Σ3 (112)[1-10] symmetric tilt CSL boundary in CsCl-type NiAl with Ni substituted by Ru, one segregated atom for every 0.80 nm² of boundary by GGA-PBEsol (remark: not checked against measurements) -> ΔE_seg for the lowest-energy segregation site, bulk NiAl substitutional reference (negative = attractive) -0.13 eV